crystal  space group  system  functional  remark  result
amorphous In-Zn oxide (In:Zn = 1:5)  -  O atom (bonded to 3 In and 1 Zn; 3.37 Å from the defect) at an O vacancy (charge 0; the missing O was bonded to 1 In and 3 Zn; nearest metals Zn at 1.7 Å, In at 1.8 Å, Zn at 2.1 Å, Zn at 2.2 Å and Zn at 3.2 Å)  HSE06 on r2SCAN geometries  such values missed their lab check; a learned potential made the glass; includes a lasting rearrangement of the glass  quadrupole coupling C_Q of ¹⁷O -1.97 MHz
4H-SiC  -  Sc_Si-F_C pair, 4H polytype, charge -1, spin 1/2, on the hexagonal site of Si and the quasi-cubic site of C, about Cs symmetry, nucleus: Sc with 1 F at 2.02 Å and 3 C at 2.13 to 2.17 Å, part of the defect and with the most spin  DD-PBE0 on HSE06 geometries  not checked against measurements  quadrupole coupling eQVzz/h of ⁴⁵Sc 10.6 MHz
Si–F bond cleavage in Si(OH)3-F by OH⁻ in aqueous solution  -  1 extra explicit H2O, 1 M etchant, associative mechanism  DLPNO-CCSD(T)/CBS//B3LYP-D4 plus ωB97M-V/SMD solvation  this method missed its lab check; with so few waters the separated reactants lie too high, so the etchant seems too reactive  Gibbs energy of the reactant complex relative to the separated reactants (25 °C) -40.8 kJ/mol; Gibbs energy of the first transition state relative to the separated reactants (Si-O forms and H transfer, 25 °C) 7.9 kJ/mol; Gibbs energy of the intermediate relative to the separated reactants (adduct, 25 °C) -49.0 kJ/mol; Gibbs energy of the second transition state relative to the separated reactants (Si-F breaks, 25 °C) -33.4 kJ/mol; Gibbs energy of the product complex relative to the separated reactants (25 °C) -49.3 kJ/mol
α-Al2O3  No. 167  point defect Os_Al, charge +3, spin 1, about C1 symmetry, nucleus: O with 1 Os at 1.83 Å and 3 Al at 1.93 to 2.17 Å, 1.83 Å from the atom with the most spin  HSE06  -  principal ¹⁷O hyperfine value (smallest in size) 5.01 MHz; principal ¹⁷O hyperfine value (middle in size) 7.92 MHz; principal ¹⁷O hyperfine value (largest in size) -20.6 MHz; core-polarization part of the isotropic ¹⁷O hyperfine coupling 5.48 MHz
otherwise H-terminated Si(110)  -  band of the antisymmetric C-H stretch of CH3 bonded to Si (2 modes per cell) at the reacting site after the step Ga(CH3)3(g) → Ga(CH3)2* + CH3* (at two bonded surface atoms (bare Si and bare Si)), cell area 1.3 nm²  PBEsol  the product may have lower forms  harmonic wavenumber (intensity-weighted mean) 3030 cm-1
hexagonal La2O3  P-3m1  Co on La's site, charge -2, spin 1, about C1 symmetry, nucleus: La with 7 O at 2.38 to 2.76 Å, 4.78 Å from the atom with the most spin  DD-PBE0 on HSE06 geometries  -  net spin on the atom (in its Voronoi cell) 0.002 electrons
pristine m-ZrO2(-111)  -  ordered monolayer of the thiol C11H24OS (R-SH → RS* + H*, R = 11-hydroxyundecyl, H* on a surface anion)  optB88-vdW on rev-vdW-DF2 geometries  this kind of calculation missed its lab check; at one density or more, protons moved, so the layer isn't quite the equation's product  packing density with the lowest energy per molecule (out of 2.25 and 4.51) 2.25 molecules/nm²
SiH3Cl* → SiH2Cl* + H* on CsCl-type RuSi(110), Ru/Si termination, 6.2 CO per nm² precoverage  -  surface cell area 0.97 nm²  harmonic transition-state theory on rev-vdW-DF2  this method missed its lab check on clean surfaces' barriers; it may split as it lands  log10 of the forward rate constant in s⁻¹ (200 °C) 6.5; log10 of the forward rate constant in s⁻¹ (300 °C) 7.6; log10 of the forward rate constant in s⁻¹ (400 °C) 8.5
Ti in place of one Ta atom 3.7 Å below the N-terminated ε-TaN(10-11) surface  -  -  BEEF-vdW on rescaled rev-vdW-DF2 geometries  the same calculation in rev-vdW-DF2 missed its lab check on pure metals  substitution energy (Ti taken from solid Ti, Ta returned to solid Ta) -1.03 eV
amorphous In-Zn oxide (In:Zn = 2:1)  -  Zn atom (bonded to 4 O; 1.91 Å from the defect) at an O vacancy (charge 0; the missing O was bonded to 1 In and 3 Zn; nearest metals Zn at 1.9 Å, In at 2.2 Å, Zn at 2.3 Å, Zn at 2.3 Å and In at 3.3 Å)  r2SCAN  such values missed their lab check; a learned potential made the glass; includes a lasting rearrangement of the glass  quadrupole coupling C_Q of ⁶⁷Zn 19.7 MHz; field-gradient asymmetry η 0.81
single Ti adatom on Ti(0001) under 1.5% biaxial tensile strain  -  -  transition-state theory on RPBE with PBEsol's prefactor  not checked against measurements; only a scale, as the barrier is under 3 kT  rate per path of hopping in the easiest direction (25 °C) 9.9e+10 s⁻¹; rate per path of hopping in the easiest direction (100 °C) 1.6e+11 s⁻¹; rate per path of hopping in the easiest direction (250 °C) 2.9e+11 s⁻¹; rate per path of hopping in the easiest direction (400 °C) 4e+11 s⁻¹
Si-O bond breaking in Si(CH2CH2CF3)(CH3)2-OSiH3 by water attack aided by H3PO4 in water, as a cluster model of a silylated oxide or low-k film  -  microsolvated by 3 additional H2O, c(etchant) = 1 mol/L, direct path without an adduct  ωB97M-V/SMD//B3LYP-D4  this method missed its lab check  Gibbs energy barrier at 25 °C (largest rise from the reactants or any minimum reached first) 102.1 kJ/mol; log10 of the Eyring rate per bond in s⁻¹ (25 °C, 1 mol/L of etchant) -5.1; log10 of the second-order Eyring rate constant per bond in L mol⁻¹ s⁻¹ (25 °C, dilute limit) -5.1
Ni(CH2CHCH2)2 + CH3CH2OH → Ni(CH2CHCH2)(CH3CH2O) + CH3CHCH2 (gas-phase protonolysis)  -  -  ωB97X-D3(BJ)  -  Ni-C distance (reacting bond in the first reactant) 1.97 Å; Ni-C Mayer bond order (reacting bond in the first reactant) 1.75; Hirshfeld charge on the Ni in the first reactant 0.10 e; H-O distance (reacting bond in the second reactant) 0.96 Å; H-O Mayer bond order (reacting bond in the second reactant) 0.98
reaction ScCp2Cl* → ScCpCl* + (Cp)* on Al/Sc-terminated Al3Sc(111) precovered with 2.5 (Cp) per nm²  -  surface cell area 2.03 nm²  r2SCAN+rVV10//rev-vdW-DF2  the same calculation in rev-vdW-DF2 missed its lab check on clean surfaces' barriers; the path may rise further; a lower path may have been missed; only an estimate, as no saddle converged; DFT didn't follow the whole path  energy of the transition state relative to the gas-phase reactant 0.42 eV
aq. reaction producing SiH(OH)3 + H2 from H2O + SiH2(OH)2  -  purely implicit solvation in pure water, undissociated molecules at 1 M  ωB97M-V/SMD//B3LYP-D4  checked against only a few measurements  Gibbs energy of reaction at 25 °C -91.4 kJ/mol; electronic energy of reaction -78.9 kJ/mol
amorphous In-Ga-Zn oxide (In:Ga:Zn = 1:2:1)  -  Zn atom (bonded to 5 O; 2.80 Å from the defect) at interstitial H (charge +1; as a hydroxyl; nearest metals Ga at 2.4 Å, Ga at 2.8 Å, Ga at 2.8 Å, Zn at 2.8 Å and Ga at 2.9 Å)  r2SCAN  not checked against measurements; a learned potential made the glass; includes a lasting rearrangement of the glass; without the cell's charged background, about 0.2 eV higher per unit of positive charge; with the core hole its sign may differ  initial-state Zn 1s binding-energy shift (relative to its element's mean in the defect-free film) -0.24 eV; initial-state Zn 1s binding-energy shift (relative to the same atom without the defect) 0.28 eV